First-principles data

## TaNbCN (No. 25), +1% uniaxial strain along [010]
GGA-PBE results
longest N–neighbour distance in the first coordination sphere: 2.277 Å
⟨ε⊥⟩: -0.152 %

## ordered Ge1.5Si1.5N4 (No. 6), -1% biaxial strain in the (100) plane
GGA-PBEsol results
longest N–neighbour distance in the first coordination sphere: 1.850 Å
strain perpendicular to the (100) plane: 0.819 %

## ordered Ge1.5Sn1.5N4 (No. 6), +1% uniaxial strain along [001]
GGA-PBE results
longest N–neighbour distance in the first coordination sphere: 2.101 Å
⟨ε⊥⟩: -0.304 %

## Hf3Nb5N8 (No. 42)
GGA-PBEsol results
longest N–neighbour distance in the first coordination sphere: 2.235 Å